compound; space group; theory; remark; result
rhombohedral BiAlO3; -; at 0 K, r2SCAN; -; "maximum r_ij^S 21.15 pm/V; largest n³r at constant strain 265.6 pm/V; maximum clamped electro-optic figure of merit n³r/ε (ε along the field) 6.42 pm/V"
BaVO3F; Pnma; DFT (r2SCAN); with a line 83% as strong at 272 cm⁻¹; dominant Raman peak position (120–400 cm⁻¹ window) 140 1/cm
K2AgNbO4; Amm2; DFT (r2SCAN); -; magnetic moment per atom 0.00 μB/atom
Th4Os3; I-43d; DFT (r2SCAN); -; "ρ 14.37 g/cm³; formation energy ΔE_cp relative to the most competing phases 47 meV/atom; cohesive energy 7.18 eV/atom; DOS at E_F 0.21 per eV per atom"